When Zn3CdGa2N2O4 in P1 (-1.5% uniaxial strain along [100]) is calculated with r2SCAN, the calculated band gap is 1.22 eV.

We ran r2SCAN on As3NSc4 in Pm-3m, #221 and found that its calculated band gap is 0.00 eV.

We ran PBEsol on Ag4Sn3Se8 in R-3m and found that its calculated band gap is 0.00 eV.

When Ir2P2Sr in I4/mmm, #139 (-1.5% uniaxial strain along [110]) is calculated with optB88-vdW, the calculated band gap is 0.00 eV.